Simulation summary

Li3NpPu2Te6 in C2/m
functional: r2SCAN+rVV10 shifted to the HSE06 gap
index of refraction at 589 nm for light polarized perpendicular to the ab-plane: 2.90
n(589 nm) at 40° from the b axis: 3.40
refractive index at 589 nm in a direction 40° from the a axis: 3.55

As2 Cs1 Fe1 Ru1 in I-4m2
functional: r²SCAN
calculated band-gap energy: 0.00 eV